| formula | symmetry | case | method | remark | result |
|---|---|---|---|---|---|
| ordered Hf₀.₅Zr₀.₅SnS₄ | C2/m | - | DD-RSH-CAM | - | calculated max. energy gap near EF 1.389 eV; calculated gap between the highest occupied and lowest unoccupied levels 1.389 eV |
| Sr2AlNbO6 | Fm-3m | Y substituting for Nb, 1 in 4 | HSE06 | - | calculated max. energy gap near EF 4.046 eV; calculated gap between the highest occupied and lowest unoccupied levels 0.000 eV |
| YSeF | P21/m | Sb substituting for Se (site 4 of 4), 1 in 16 | r²SCAN+rVV10 | doubtful | calculated max. energy gap near EF 1.486 eV |
| ZnPdF₆ | R3̄ | Cd on the Zn site (CdZn), 1 in every 4 substituted | PBEsol | - | calculated max. energy gap near EF 1.535 eV; calculated gap between the highest occupied and lowest unoccupied levels 1.535 eV |